Computed values

According to DFT-PBE, Ge3Si3N8 (space group R3) (-4.5% biaxial strain in the (0001) plane, other dimensions held) has a mean electron mass of 0.74 m_e.
At the DFT-PBEsol level, CaO6PbTi2 (space group #121) (remark: doubtful) shows a mean electron mass of 0.81 m_e.
At the PBE+D3(BJ) level, Ge2N8Si3Sn (space group #5) shows a mean electron mass of 0.33 m_e.
According to AM05, HgMgTe3Zn (space group #44) (ε_biax = +2% in the (001) plane) has a mean electron mass of 0.07 m_e.
According to DFT-r2SCAN, Na2Cu2TeO6 (space group C2/m) (+1.5% uniaxial strain along [001]) (remark: doubtful) has a mean electron mass of 5.58 m_e.
At the GFN1-xTB (tight binding) level, C5Si4Sn (space group #160) (shear strain of +2.25% between the [1-100] and [0001] directions) shows a mean electron mass of 0.67 m_e.
According to DFT-PBE, BiO8V2Y (space group #82) has a mean electron mass of 2.23 m_e.
At the PBE+D3(BJ) level, WMoS2Se2 (space group Pm) (+1% biaxial strain in the (001) plane) (remark: doubtful) shows a mean electron mass of 0.57 m_e.
According to DFT-PBE, AlO2Rb (space group #227) has a mean electron mass of 0.39 m_e.
At the DFT-PBE level, Ca4PSbO (space group I4mm) (+1.6% biaxial strain in the (001) plane, other dimensions held) shows a mean electron mass of 0.28 m_e.
At the DFT-PBE level, Ge3Si2Sn (space group #9) (ε_biax = -1.5% in the (001) plane) (remark: doubtful) shows a mean electron mass of 0.13 m_e.
At the DFT-PBEsol level, AlN3Y2 (space group #146) shows a mean electron mass of 0.31 m_e.
According to DFT-PBEsol, BrHg3O4P (space group #198) has a mean electron mass of 0.97 m_e.
At the DFT-PBEsol level, GeMg4O8Si (space group #156) (under uniaxial strain of -1.6% in the [0001] direction) shows a mean electron mass of 0.41 m_e.
At the DFT-PBE level, O6PbSrTi2 (space group #38) (same cell size and shape as BaSrTi2O6) shows a mean electron mass of 0.76 m_e.
According to PBE+D3(BJ), trigonal Se (space group #154) has a mean electron mass of 0.09 m_e.
According to DFT (LDA), MoTe4W (space group #187) has a mean electron mass of 0.45 m_e.
At the optB86b-vdW level, Ga3InS2Se2 (space group #156) (pressurized to 3 GPa) (remark: doubtful) shows a mean electron mass of 0.13 m_e.
At the DFT-PBE level, La5LuO9 (space group #156) shows a mean electron mass of 2.06 m_e.
According to DFT-PBE, chalcopyrite CuAlS2 (space group I-42d) (-1% uniaxial strain along [100]) has a mean electron mass of 0.21 m_e. In experiments on unstrained CuAlS2 (I-42d), the electron mass is 0.12 m_e (single crystal, exciton reflectivity analysis).
At the DFT-PBEsol level, a sheet of WMoS3Se (+1.6% uniaxial strain in its plane, at right angles to a shortest lattice vector, other dimensions held) shows a mean electron mass of 0.39 m_e.
At the vdW-DF-cx level, AlBGa2N4 (space group #8) shows a mean electron mass of 0.31 m_e.
According to RPBE, Mg2O6SiTi (space group #146) (under uniaxial strain of -1% in the [1-100] direction) has a mean electron mass of 2.07 m_e.
According to DFT (LDA), RbCdCl3 (space group P63mc) (on the lattice of RbCdBr3) (remark: doubtful: the cells may differ in a second way, such as a distortion that only some of them made, so their differences needn't come from the stated change) has a mean electron mass of 0.40 m_e.
At the rVV10 level, Mo3O12W (space group #6) shows a mean electron mass of 0.92 m_e.
According to DFT-r2SCAN, Li2PdH4 (space group I4/mmm) has a mean electron mass of 0.35 m_e.
At the RPBE level, O8Ti3Zr (space group #65) (shear strain of +1.5% between the [100] and [010] directions) (remark: doubtful) shows a mean electron mass of 1.05 m_e.
According to DFT-r2SCAN, NbO6Pb2Sc (space group #38) (ε_biax = -1.5% in the (001) plane) (remark: doubtful) has a mean electron mass of 1.00 m_e.
At the DFT-PBEsol level, MgO4Zn3 (space group #25) (under uniaxial strain of +0.8% in the [100] direction) shows a mean electron mass of 0.21 m_e.
At the DFT-PBEsol level, double perovskite La2LiO6Ta (ε_biax = +2% in the (001) plane) shows a mean electron mass of 2.16 m_e.
According to DFT-r2SCAN, BIn2N3 (space group #186) has a mean electron mass of 0.11 m_e.
At the optB86b-vdW level, Ge3Se3SnTe (space group #6) (ε_biax = +0.8% in the (001) plane) (remark: doubtful) shows a mean electron mass of 0.41 m_e.